At the DFT-PBEsol level, the Rh vacancy on Al-terminated CsCl-type RhAl(210) (ideal cut, lowest-energy termination) (remark: not checked against measurements) shows an effective formation energy at 300 °C relative to the stoichiometric bulk crystal of 0.93 eV.

According to scalar-relativistic r2SCAN, an isolated system of one neutral germanium atom and one neutral tantalum atom (lowest electronic state found, positive if the Ta end is positive) has an electric dipole moment at an internuclear distance of 1.4 Å of 1.96 D, an electric dipole moment at an internuclear distance of 1.5 Å of 0.86 D, an electric dipole moment at an internuclear distance of 1.6 Å of 1.44 D, an electric dipole moment at an internuclear distance of 1.8 Å of 2.33 D, an electric dipole moment at an internuclear distance of 2 Å of 2.94 D and an electric dipole moment at an internuclear distance of 2.2 Å of 2.50 D.

According to r2SCAN+rVV10, GeH$_{4}$ on low-cristobalite SiO$_{2}$(101) with OSiMe3 and OH densities of 2.4 and 2.4 per nm², respectively (coverage 0.61 per nm², intact) (remark: one of several forms of this termination) has a Bader net charge on the adsorbed molecule or its fragments of 0.02 e and a VL shift upon adsorption of 0.06 eV.

At the r2SCAN-D4//ωB97X-D3(BJ) level, the gas-phase dissociation SiH3(NsBu2) → SiH3 + NsBu2 (remark: not checked against measurements) shows a bond dissociation energy (BDE) at 0 K of 3.31 eV.

At the optB88-vdW//r2SCAN+rVV10 level, the reaction Ta(NMe2)5 → Ta(NMe2)4* + NMe2* (Ta(NMe2)5 = pentakis(dimethylamido)tantalum) at a full inhibitor layer of butanethiol (bound by BuSH → C4H9S* + ½ H2; 5.7 per nm²) on clean (0001) surface of ruthenium (1.57 nm² cell) (remark: not checked against measurements; a surface atom is drawn up, over an unknown barrier; the top may be a constrained point on the way into the layer) shows a ΔE$_{TS}$ (vs. separated reactants) of 5.87 eV and a ΔE$_{TS}$, inhibited minus uninhibited surface, each at its best site of 7.42 eV.

According to HSE06-D3(BJ) on r2SCAN+rVV10 geometries, a parallel bilayer of PtS2 on GaS sliding from AbbA BcA to AbbA CaB stacking (sites lettered from the bottom, anions in capitals, strained to a common lattice) (remark: not checked against measurements) has a change in the vacuum-to-vacuum electric potential difference, top minus bottom of 89.9 mV and a magnitude of ΔP_2D/2 on switching (out-of-plane dipole per unit area) of 0.398 pC/m.

According to DFT-r2SCAN, an O atom (bonded to 1 In and 2 Ga; 3.21 Å from the defect) at an O vacancy (charge +2; the missing O was bonded to 2 In and 1 Ga; nearest metals In at 2.1 Å, In at 2.7 Å, Ga at 3.0 Å, Ga at 3.1 Å and Ga at 3.2 Å) in a-InGaO (In:Ga = 1:1) (remark: not checked against measurements; a learned potential made the glass; includes a lasting rearrangement of the glass; without the cell's charged background, about 0.2 eV higher per unit of positive charge; with the core hole its sign may differ) has an initial-state O 1s binding energy relative to the average for oxygen in the defect-free film of -0.30 eV and an O 1s binding energy shift without final-state effects, relative to the same atom in the absence of the defect of 0.06 eV.

According to ωB97M-V//ωB97X-D3(BJ), the gas-phase dissociation SnPhCl3⁻ → SnCl3⁻ + Ph (remark: not checked against measurements) has a dissociation energy (T = 0 K) of 1.07 eV.

According to DFT-r2SCAN, an O atom (bonded to 3 In and 1 Zn at 1.93 to 2.28 Å) (the higher in coupling of 2 such) in amorphous In-Ga-Zn oxide (In:Ga:Zn = 5:1:3) (defect-free, quenched sample 1) (remark: such values missed their lab check; a learned potential made the glass) has a ¹⁷O quadrupolar coupling constant C_Q of 1.99 MHz and an electric field gradient asymmetry parameter of 0.88.

According to r2SCAN + Boltzmann transport with a constant mean free path, NbSn2 (Fddd) (r2SCAN structure, axes a < b < c) (remark: this method missed its lab check; a component's sign depends on the scattering that is assumed; the bands' parts of the mean Hall coefficient nearly cancel, so unequal scattering could change even its sign) has an ordinary Hall coefficient R$_{0}$ at 295 K in a weak field parallel to a (negative for electron-like carriers) of -1.99 ×10⁻¹⁰ m³/C, a normal Hall coefficient at 295 K (low field along b, negative for n-type conduction) of 3.05 ×10⁻¹⁰ m³/C, a low-field ordinary Hall coefficient R$_{H}$ at 295 K for B ∥ c of -1.83 ×10⁻¹⁰ m³/C and an ordinary Hall effect (OHE) coefficient averaged over orientations at 295 K (weak field, negative for electrons) of -0.258 ×10⁻¹⁰ m³/C.

At the rev-vdW-DF2 level, Al(CH$_{3}$)$_{3}$Cl(ads) → Al(CH$_{3}$)$_{2}$Cl(ads) + CH$_{3}$(ads) on Al$_{3}$Ta(110) with Al termination (remark: this method puts whole depositions too far uphill) shows a reaction energy relative to isolated adsorbed species, without coadsorbate interactions of -0.64 eV.

According to DFT-r2SCAN, SiGe (F-43m) with 6.25% of the Si atoms replaced by In (1.5×10²¹ cm⁻³) (ordered alloy, periodic array of neutral dopants, at the undoped r2SCAN lattice, no spin-orbit coupling) (remark: the same calculation in HSE06 missed its lab check; the mass is rough, as the band is strongly mixed) has an optical m* for p-type carriers of 0.357 mₑ and a bare plasma energy of 2.38 eV.